Computed values

compound & space group & functional & result \\
\hline
CaY3Pd12 & P4/mmm & DFT-r2SCAN & interband part of Im ε(ω) at a photon energy of 3 eV 20; interband part of Im ε(ω) at a photon energy of 5 eV 9.5 \\
RhIrPt & P4/nmm, tetragonal & DFT-r2SCAN & interband part of Im ε(ω) at a photon energy of 3 eV 14; interband part of Im ε(ω) at a photon energy of 5 eV 4.3 \\
ordered RhIn₀.₅Ga₀.₅ & P4/mmm, tetragonal & DFT-r2SCAN & interband part of Im ε(ω) at a photon energy of 3 eV 11; interband part of Im ε(ω) at a photon energy of 5 eV 6.2 \\
Sc₂Ir₅ZnSi₂ & P4/mbm, tetragonal & DFT-r2SCAN & interband part of Im ε(ω) at a photon energy of 0.5 eV 67; interband part of Im ε(ω) at a photon energy of 0.75 eV 52; interband part of Im ε(ω) at a photon energy of 1 eV 40; interband part of Im ε(ω) at a photon energy of 1.25 eV 27; interband part of Im ε(ω) at a photon energy of 1.5 eV 20; interband part of Im ε(ω) at a photon energy of 2 eV 18 \\
Ga₅P₃Te₃ & Pmm2, orthorhombic & r2SCAN+rVV10 & interband part of Im ε(ω) at a photon energy of 3 eV 9.8; interband part of Im ε(ω) at a photon energy of 5 eV 15 \\
MnNi₆As & P4/mmm, tetragonal & DFT-r2SCAN & interband part of Im ε(ω) at a photon energy of 0.5 eV 46; interband part of Im ε(ω) at a photon energy of 0.75 eV 47; interband part of Im ε(ω) at a photon energy of 1 eV 49; interband part of Im ε(ω) at a photon energy of 1.25 eV 44; interband part of Im ε(ω) at a photon energy of 1.5 eV 36; interband part of Im ε(ω) at a photon energy of 2 eV 29 \\
LaPd₄Te₂ & P4₂/mnm, tetragonal & DFT-r2SCAN & interband part of Im ε(ω) at a photon energy of 0.5 eV 17; interband part of Im ε(ω) at a photon energy of 0.75 eV 15; interband part of Im ε(ω) at a photon energy of 1 eV 23; interband part of Im ε(ω) at a photon energy of 1.25 eV 27; interband part of Im ε(ω) at a photon energy of 1.5 eV 22; interband part of Im ε(ω) at a photon energy of 2 eV 17 \\
Sc₂Fe₃Sn & P6₃/mmc, hexagonal & DFT-r2SCAN & interband part of Im ε(ω) at a photon energy of 3 eV 13; interband part of Im ε(ω) at a photon energy of 5 eV 7.9 \\